When Cd$_2$ZnS$_2$Se (P3m1) (1.5 GPa) is calculated with Stillinger-Weber (force field), the softest optical mode frequency at q = 0 (negative if unstable) is 73.34 1/cm.

When B$_2$PAs (I-42d) is calculated with DFT-r2SCAN, the VRH shear modulus G is 155.4 GPa, the E$_{Hill}$ is 350.2 GPa, the C$_{11}$ is 326.2 GPa, the C$_{12}$ is 70.70 GPa and the C$_{13}$ is 72.09 GPa.

We ran DFT-PBEsol on SnAsTe$_3$ (P2$_1$/m) and found that its reflectance at 589 nm is 60.46 %, its refractive index at 589 nm is 4.410, its Im(ñ) at 589 nm is 3.918, its refractive index at 193 nm is 0.846 and its Im(ñ) at 193 nm is 2.026.

When Pb4MgS2Se3 (R-3m) is calculated with HSE12s+SOC, the calculated VBM–CBM gap is 0.3 eV.